With r2SCAN meta-GGA, we obtain for the 99Ru Mössbauer parameters of tetragonal LaTaRu (P4/nmm, No. 129) a δ(Ru) relative to metallic Ru of 0.32 mm/s, a quadrupole coupling eQV_zz at the Ru site of 0.18 mm/s, a V<sub>zz</sub>(Ru) of 2.35 ×10²¹ V/m² and a η<sub>Q</sub>(Ru) of 0.00.

With r2SCAN meta-GGA, we obtain for the 99Ru Mössbauer spectrum of La2Co3Ru (Cm) a δ(Ru) relative to metallic Ru of 0.03 mm/s, a quadrupole coupling eQV_zz at the Ru site of -0.47 mm/s, a V<sub>zz</sub>(Ru) of -6.11 ×10²¹ V/m² and a η<sub>Q</sub>(Ru) of 0.85.

With r2SCAN meta-GGA, we obtain for the 99Ru Mössbauer parameters of tetragonal Sr<sub>2</sub>La<sub>4</sub>Mg<sub>2</sub>RuO<sub>12</sub> (I4/mmm, No. 139) a δ(Ru) relative to metallic Ru of -0.28 mm/s.

Calculations on the 99Ru Mössbauer parameters of tetragonal BiAlRuO<sub>6</sub> (P4<sub>2</sub>nm, No. 102) with r2SCAN meta-GGA yield a δ(Ru) relative to metallic Ru of -0.14 mm/s, a quadrupole coupling eQV_zz at the Ru site of 1.07 mm/s, a V<sub>zz</sub>(Ru) of 13.8 ×10²¹ V/m² and a η<sub>Q</sub>(Ru) of 0.07.